First-principles data

amorphous HfO2 with 6.7 OH per nm², H2O adsorbed on a full inhibitor layer of HCOOH (bound by HCOOH + OH* → CHO2* + H2O; 6.7 per nm²), 1.19 nm² cell | HSE06-D3(BJ)//r²SCAN+rVV10 (remark: r2SCAN+rVV10 missed its lab check on layers' densities and losses; one patch of a glass that a learned potential made) | adsorption energy for molecular (undissociated) adsorption, negative if favourable -0.65 eV
clean W(110), MoCl5 adsorbed on a full inhibitor layer of FC6H4NH2 (bound by FC6H4NH2 → C6H5NF* + ½ H2; 2.7 per nm²), less one molecule per cell,, 1.48 nm² periodic slab model | r²SCAN+rVV10 (remark: not checked against measurements) | adsorption energy for molecular (undissociated) adsorption, negative if favourable -5.22 eV
bare TiN(100), MoCl5 adsorbed on a full inhibitor layer of isopropanol (bound by iPrOH → C3H7O* + ½ H2; 5.0 per nm²), less one molecule per cell,, 1.78 nm² cell | optB88-vdW//r²SCAN+rVV10 (remark: not checked against measurements) | adsorption energy for molecular (undissociated) adsorption, negative if favourable -3.22 eV
clean Cu(111), tricarbonyl(trimethylenemethane)ruthenium adsorbed on a full inhibitor layer of isopropanol (bound by iPrOH → C3H7O* + ½ H2; 3.4 per nm²), 1.48 nm² periodic slab model | optB88-vdW//r²SCAN+rVV10 (remark: not checked against measurements) | adsorption energy for molecular (undissociated) adsorption, negative if favourable -0.67 eV